First-principles data

r2SCAN with a full core hole predicts that an O atom (neighbours Zn at 1.94 Å (which has 4 O), Zn at 1.95 Å (4 O), Zn at 2.00 Å (4 O), Zn at 2.16 Å (5 O)) in amorphous ternary oxide containing gallium and zinc in a mole ratio of 1 to 5 (no defects, quench #7, broadening = 1 eV, energy calibrated to expt. ZnO peak) (remark: not checked against measurements; a learned potential made the glass) has an O K-edge XANES peak height (absolute cross section, peak 1 of 2) of 1.11 Mb and an O K-edge XAS peak cross-section (peak 2 of 2) of 0.46 Mb.

DFT (PBEsol) gives the band of the O-H stretch of hydrogen-bonded OH bonded to Si (2 modes per cell) at the reacting site before the step O-H* + O-MoOCl3* → (O)2MoOCl2* + HCl (earlier: MoOCl4 binds at O-H and loses Cl as HCl) on amorphous SiO2 with 4.1 OH per nm² (1.5 nm² cell) (remark: not checked against measurements; one small patch, and a learned potential made the glass; rough, from few k-points) an in-plane IR intensity per cell (x + y) of 3100 km/mol.

optB88-vdW//rev-vdW-DF2 gives the reaction Ir(CH2CHCHCH2)(Cp)* → Ir(cyclo[CCHCHCHCH])(CH2CHCHCH2)* + H* on Ir(111) precovered with 1.9 (Cp) per nm² (supercell area of 1.61 nm²) (remark: the same calculation in rev-vdW-DF2 missed its lab check on clean surfaces' barriers; the layer has a lower arrangement that the search missed; any barrier to entering the layer is left out) a transition-state energy relative to the gas-phase reactant of -0.64 eV.

r2SCAN-D4/SMD//B3LYP-D4 predicts that Ge-O bond breaking by H2O in the water-solvated GeH(SiH3)2-OH cluster model of SiGe (3 additional explicit water molecules, pure water, associative mechanism) (remark: this method missed its lab check) has a Gibbs free energy of activation ΔG‡ at 25 °C for the greatest climb from the reactants or any previously reached minimum of 93.3 kJ/mol and a log10 of the Eyring rate constant per bond (s⁻¹) in pure water at 25 °C of -3.6.

DFT (r2SCAN) predicts that a V_N center in B1 N1 (space group F-43m) (total spin moment of 1 μB in the +2 charge state and 0 μB in the +1 charge state) (remark: such energies were too low in their lab check) has an Eem for electron capture at q = +2 (vertical, if radiative) of 3.93 eV and a vertical hole photoionization energy of the defect in charge state +2 of 1.07 eV.

HSE06 on r2SCAN geometries predicts that interstitial sodium at an a-type threading edge dislocation (TED) in ZnO (zinc oxide) (space group P6_3mc) (Burgers vector 1/3⟨11-20⟩, line along [0001], glide plane (1-100), core structure: 8 ring, one defect per 10.4 Å of line) (remark: the same calculation in r2SCAN missed its lab check in Si; the core shifts or is rebuilt, so it depends on the defects' spacing) has a defect–dislocation binding energy for q = +1, positive for attraction of 1.60 eV.

hybrid DFT (HSE06) predicts that Al on Si's site next to Cl on C's site in 4H-SiC (space group P63mc) (4H polytype, charge -1, spin 1/2, on the hexagonal site of C and the quasi-cubic site of Si, about C1 symmetry, nucleus: C with 4 Si at 1.84 to 1.90 Å, 1.84 Å from the atom with the most spin) has a smallest-magnitude principal value of the ¹³C hyperfine tensor of 31.4 MHz, an intermediate-magnitude principal value of the ¹³C hyperfine tensor of 31.8 MHz, a largest-magnitude principal value of the ¹³C hyperfine tensor of 37.2 MHz and a core-polarization contribution to the ¹³C isotropic hyperfine coupling constant of -0.07 MHz.

DFT (r2SCAN) predicts that In migration by the interstitial mechanism in WN (space group Pm-3m) has a Bader charge on In in the most stable configuration of 1.31 e, a magnetic moment of In in the lowest-energy state of 0 Bohr magnetons, a ground-state relaxation volume of 13.0 Å^3 and a minimum In-N distance in the ground state of 2.13 Å.

PBE0-D3(BJ) on r2SCAN+rVV10 geometries predicts that the reaction Si-O + H2S → Si-SH + H-O of one molecule with one Si-O bond in organosilicate glass (SiCOH) with CH2 as a quarter of its bridges (modelled as Si32C16O48H32) (at one 1.64 Å bond picked for a low transition state, with the attacked Si bonded to 3 O and 1 C, and the leaving O to 2 Si at an angle of 135° to the bond) (remark: barely checked against measurements; the glass is a bond-switching model; probably about 0.2 eV too low, to judge by coupled cluster on molecules) has an ETS (vs. free gas + empty glass) of 1.41 eV and a barrier to reaction from the molecule's energetically most favourable state beside the bond of 1.61 eV.

r2SCAN+rVV10//rev-vdW-DF2 predicts that MoOCl/Mo3Si(110) (Si-terminated, Si precoverage 14.8 nm⁻²) (supercell area of 1.35 nm²) (remark: the same calculation in rev-vdW-DF2 missed its lab check on clean surfaces; an adsorbed state may be short-lived; the layer has a lower arrangement that the search missed) has an adsorption energy E_ads (negative = bound) of -5.21 eV and a change in adsorbate binding energy from the clean surface (positive = weakened, negative = strengthened) of -0.11 eV.

RPBE on r2SCAN+rVV10 geometries predicts that (001)-oriented polar orthorhombic Hf0.5Zr0.5O2 (space group Pca2_1) between short-circuited (110)-oriented molybdenum electrodes (t = 8 cation layers, cation-ordered, Mo (bcc) strained to lattice-match the film, abrupt monodomain model, P = 0 for cubic fluorite, upper interface with Sc on every outermost cation site and 1/2 V_O per site, P down (away from the upper interface)) (remark: not checked against measurements) has an out-of-plane E-field in the film (negative if depolarizing) of -5.7 MV/cm.

PBEsol on r2SCAN geometries gives vacancy-mediated Be diffusion in CoSi2 (cobalt silicide) (space group Fm-3m) (substituting for Si, as a complex with a vacant Si site) (remark: the same calculation in r2SCAN missed its lab check; an upper bound) an activation energy for diffusion with a frozen-in vacancy concentration of 1.49 eV.

DD-r2SCAN gives a Zr_Y center in cubic Y2O3 (yttrium site having 6 oxygen neighbours, mean distance 2.28 Å, excess of spin-up over spin-down worth 1 μB at charge 0 and 0 μB at charge -1, charge 0 relaxed to a metastable form) (remark: the host also self-traps holes; such values missed their lab check) an emission FWHM at 0 K for hole capture in charge state -1 of 0.50 eV.

RPBE gives interstitial B at the coincidence interface of Al3Sc(111) with N-terminated TiN(111) (one solute atom per 0.87 nm², matched at 1:4 surface cells, rotated by 0°, TiN strained by -3.4% and -3.4%) (remark: not checked against measurements; an idealized interface, with no sites tried inside the TiN) an interstitial segregation energy from bulk Al3Sc at the lowest-energy segregation site (negative if exothermic) of -0.04 eV.

RPBE on r2SCAN geometries predicts that an Ir_Nb center in NbSi2 (niobium silicide) (space group P6_222) (rich limits from the elemental reference phases or the onset of spontaneous vacancy formation, neglecting secondary compound phases) (remark: not checked against measurements) has a heat of solution of bulk iridium at the Nb-rich limit of 1.18 eV and a heat of solution of bulk iridium at the Si-rich limit of -0.40 eV.

HSE06 on r2SCAN geometries gives a Ga atom (bonded to 5 O; 3.32 Å from the defect) at an O vacancy (charge 0; the missing O was bonded to 2 In and 1 Ga; nearest metals Ga at 1.5 Å, In at 1.9 Å, In at 2.4 Å, In at 3.2 Å and Ga at 3.3 Å) in amorphous ternary oxide containing indium and gallium in a mole ratio of 2 to 1 (remark: such values missed their lab check; a learned potential made the glass) a ⁷¹Ga quadrupole coupling constant (C_Q) of 6.7 MHz.

rev-vdW-DF2//r2SCAN+rVV10 gives the reaction N-H* + Ni(iPr-amd)2 → N-Ni(iPr-amd)* + HiPr-amd (first ligand exchange; iPr-amd = N,N'-diisopropylacetamidinato) on NH2/NH-terminated β-Si3N4(0001) (6.0 NH2 nm⁻², 6.0 NH nm⁻²) (1.50 nm² supercell) (remark: not checked against measurements) an E_ads of the unreacted molecule (negative = bound) of -1.47 eV, a reaction energy at the most stable site found, from separated reactants to separated products of -0.59 eV and an E(adsorbed products) − E(separated reactants), before desorption of -0.12 eV.

HISS gives an interstitial O2 molecule in amorphous Ga-Zn oxide (Ga:Zn = 1:1) (remark: a learned potential made the glass; not checked against measurements, and a related check on crystals missed) a standard deviation of the (0/-2) charge transition level across sites adjacent to voids of 0.18 eV, a standard deviation of the (0/-1) charge transition level across sites adjacent to voids of 0.31 eV and a standard deviation of the (-1/-2) charge transition level across sites adjacent to voids of 0.32 eV.

DD-r2SCAN gives the (S_N–Si_Al) defect complex in 2H-AlN (lowest-energy structure taken separately for each charge) (remark: not checked against measurements) a lowest of the three principal elastic dipole components, charge +1, Fermi level pinned to the VBM (positive = lattice dilation) of 9.2 eV, a middle principal elastic dipole moment at charge +1, Fermi level at VBM (sign convention: positive expands the crystal) of 11.4 eV and an elastic dipole tensor, max. principal value (q = +1, EF at VBM, > 0 for expansion) of 22.5 eV.

DFT (r2SCAN) predicts that a Zn atom (bonded to 3 O; to 4 O without the defect; 3.88 Å from the defect) at an O vacancy holding one H (charge -1; as H on metal; the missing O was bonded to 4 Zn; nearest metals Zn at 1.9 Å, Zn at 1.9 Å, Zn at 2.0 Å, Zn at 2.5 Å and In at 3.0 Å) in amorphous In-Zn oxide (In:Zn = 1:5) (remark: not checked against measurements; a learned potential made the glass; it may ionize in a larger cell; metals trap two of the electrons, and in HSE06 such forms are almost never as stable as charge +1; without the cell's charged background, about 0.2 eV higher per unit of positive charge; with the core hole its sign may differ) has an initial-state zinc 1s core-electron binding energy minus its mean value in the film without defects of 0.31 eV and an initial-state Zn 1s core-level binding energy shift relative to the same atom in the defect-free structure of 0.10 eV.

rev-vdW-DF2 gives formation of cyclo[C(CO)CCHCHCH]* and H* from cyclo[C(CO)CHCHCHCH]* on the Pt(111) facet (remark: this method missed its lab check) an activation barrier relative to the adsorbed reactant of 1.33 eV and a transition-state energy relative to the gas-phase reactant of -1.87 eV.

RPBE//r2SCAN+rVV10 gives the hydroxylated MgO(111) surface (13.1 bridging OH per nm²) after substitution of 9.8 OH per nm² with Br (0.92 nm² supercell) (remark: a rebuilt layer, which a real surface needn't reach) a modification-induced vacuum level shift, measured against the potential deep inside the slab of 4.16 eV.

PBEsol on rescaled r2SCAN geometries gives a Cl_i center in Ti5Si3 (titanium silicide) (space group P6_3/mcm) (P_Cl2 = 1 bar, solid solution only, compounds not considered) (remark: not checked against measurements; beyond the dilute limit, so only a formal value) a log₁₀ solubility of Cl (Cl/host atomic ratio) at 100 °C of 20.7, a log₁₀ solubility of Cl (Cl/host atomic ratio) at 400 °C of 8.9 and a log₁₀ solubility of Cl (Cl/host atomic ratio) at 800 °C of 3.6.

optB88-vdW//rev-vdW-DF2 predicts that Sc(N(CH3)2) adsorbed on Sc/Si-terminated ScSi(010) (axes c < a < b) (remark: the same calculation in rev-vdW-DF2 missed its lab check) has a formation energy ΔEf with respect to solid scandium and gaseous CH4, NH3 and H2 of 1.09 eV.